Simulation summary

Formula, Symmetry, Case, Functional, Remark, Result, experiment
C15 TaV2, Fd-3m, +2.4% biaxial strain in the (001) plane, PBE, without LO-TO splitting, ω_max(Γ) 350 cm^-1, -
GaAlN2, Pmc21, -1% uniaxial strain along [010], CHGNet 0.3.0 (machine-learned potential), -, V/N 11.1 Å3/atom, -
ordered Si₀.₅Sn₀.₅, Cm, -, PBEsol, -, V/N 26.7 Å3/atom, -
Heusler Ga₂IrLi, -, -, LDA, -, electronic density of states near the Fermi level (within about 0.2 eV) 0.379 states/eV per atom; ⟨v_F⟩ 8.280 10⁵ m/s; Hill shear modulus 38.94 GPa; VRH Young's modulus 107.2 GPa; C11 156.0 GPa; C12 138.0 GPa, -
AlGa₂BN₄, Pm, -, SevenNet-l3i5 (machine-learned potential), -, E_f -0.72 eV/atom, -
HgSe, P3₂21, -, PBE, doubtful, volumetric mass density 7.770 g/cm³; unit cell dimension a 4.556 Å, HgSe (F-43m): density = 8.25 g/cm³ (300 K)
FeGaAg₂Te₄, I-4, -, LDA, -, magnetic moment per atom 0.41 μB per atom, -
WNbTaC₃, P3m1, -, PBEsol, -, E_f -0.39 eV/atom, -
HfPbCa₂O₆, I4/m, -, PBEsol, doubtful, orientationally averaged effective hole mass (harmonic average) 4.553 m_0, -
ordered Sn₀.₂₅Si₀.₂₅Ge₀.₅, P3m1, -1% (0001) biaxial strain, PBE, -, V/N 25.4 Å3/atom, -
PtMoSeTe3, P3m1, -, r2SCAN, -, electronic density of states near the Fermi level (within about 0.2 eV) 0.387 states/eV per atom, -
Ni₄ZrCaGe₄, C2/m, -0.5% (100) biaxial strain, PET-OMat-S (machine-learned potential), -, V/N 15.6 Å3/atom, -